Simulation summary

According to PBE, GeZrO3 (space group P4mm, #99) has an average volume per atom of 14.5 Å³/atom.

According to SevenNet-0 (machine-learned potential), Ta2V3Si (space group P63/mmc) (+3% biaxial strain in the (0001) plane) has an average volume per atom of 15.2 Å³/atom.